Computed values

## Bi2IrSe4Cl [C2/m]
r2SCAN + spin-orbit coupling results
energy separation of the spin-split valence bands: 0.00 meV
linear-in-k valence-band spin-splitting parameter: 0.00 eV Å
conduction band spin-splitting energy: 0.00 meV
SOC-induced spin-splitting parameter α (conduction band): 0.00 eV Å

## ClIZn [Cmmm]
r2SCAN + spin-orbit coupling results
energy separation of the spin-split valence bands: 0.00 meV
linear-in-k valence-band spin-splitting parameter: 0.00 eV Å
conduction band spin-splitting energy: 0.00 meV
SOC-induced spin-splitting parameter α (conduction band): 0.00 eV Å

## C10H16ClCuN4S2 [C2/c]
r2SCAN + spin-orbit coupling results
energy separation of the spin-split valence bands: 0.00 meV
linear-in-k valence-band spin-splitting parameter: 0.00 eV Å
conduction band spin-splitting energy: 0.00 meV
SOC-induced spin-splitting parameter α (conduction band): 0.00 eV Å

## Bi2I2SeTe [Pm]
r2SCAN + spin-orbit coupling results
energy separation of the spin-split valence bands: 61 meV
conduction band spin-splitting energy: 20 meV
SOC-induced spin-splitting parameter α (conduction band): 0.66 eV Å

## SrSiO3 [P212121]
r2SCAN + spin-orbit coupling results
energy separation of the spin-split valence bands: 3 meV
conduction band spin-splitting energy: 0.00 meV

## Ag6MgF8 [R-3]
r2SCAN + spin-orbit coupling results
energy separation of the spin-split valence bands: 0.00 meV
linear-in-k valence-band spin-splitting parameter: 0.00 eV Å
conduction band spin-splitting energy: 0.00 meV
SOC-induced spin-splitting parameter α (conduction band): 0.00 eV Å

## InIr3Na4S8 [R-3m]
r2SCAN + spin-orbit coupling results
energy separation of the spin-split valence bands: 0.00 meV
linear-in-k valence-band spin-splitting parameter: 0.00 eV Å
conduction band spin-splitting energy: 0.00 meV
SOC-induced spin-splitting parameter α (conduction band): 0.00 eV Å

## tetraphosphorus heptoxide [P21/c]
r2SCAN + spin-orbit coupling results
energy separation of the spin-split valence bands: 0.00 meV
linear-in-k valence-band spin-splitting parameter: 0.00 eV Å
conduction band spin-splitting energy: 0.00 meV
SOC-induced spin-splitting parameter α (conduction band): 0.00 eV Å

## AgGeS3Sc [Cmcm]
r2SCAN + spin-orbit coupling results
energy separation of the spin-split valence bands: 0.00 meV
linear-in-k valence-band spin-splitting parameter: 0.00 eV Å
conduction band spin-splitting energy: 0.00 meV
SOC-induced spin-splitting parameter α (conduction band): 0.00 eV Å

## AlCl4NS2 [Pnma]
r2SCAN + spin-orbit coupling results
energy separation of the spin-split valence bands: 0.00 meV
linear-in-k valence-band spin-splitting parameter: 0.00 eV Å
conduction band spin-splitting energy: 0.00 meV
SOC-induced spin-splitting parameter α (conduction band): 0.00 eV Å

## RhOF [Pmmn]
r2SCAN + spin-orbit coupling results
energy separation of the spin-split valence bands: 0.00 meV
linear-in-k valence-band spin-splitting parameter: 0.00 eV Å
conduction band spin-splitting energy: 0.00 meV
SOC-induced spin-splitting parameter α (conduction band): 0.00 eV Å

## K6O7Si2 [P21/c]
r2SCAN + spin-orbit coupling results
energy separation of the spin-split valence bands: 0.00 meV
linear-in-k valence-band spin-splitting parameter: 0.00 eV Å
conduction band spin-splitting energy: 0.00 meV
SOC-induced spin-splitting parameter α (conduction band): 0.00 eV Å

## H6IrLi3 [Pnma]
r2SCAN + spin-orbit coupling results
energy separation of the spin-split valence bands: 0.00 meV
linear-in-k valence-band spin-splitting parameter: 0.00 eV Å
conduction band spin-splitting energy: 0.00 meV
SOC-induced spin-splitting parameter α (conduction band): 0.00 eV Å

## AgS7SiY3 [P63]
r2SCAN + spin-orbit coupling results
energy separation of the spin-split valence bands: 1 meV
conduction band spin-splitting energy: 0.00 meV

## C14H20Cl2N4O4 [P-1]
r2SCAN + spin-orbit coupling results
energy separation of the spin-split valence bands: 0.00 meV
linear-in-k valence-band spin-splitting parameter: 0.00 eV Å
conduction band spin-splitting energy: 0.00 meV
SOC-induced spin-splitting parameter α (conduction band): 0.00 eV Å

## KNa2GaI4 [P2/m]
r2SCAN + spin-orbit coupling results
energy separation of the spin-split valence bands: 0.00 meV
linear-in-k valence-band spin-splitting parameter: 0.00 eV Å
conduction band spin-splitting energy: 0.00 meV
SOC-induced spin-splitting parameter α (conduction band): 0.00 eV Å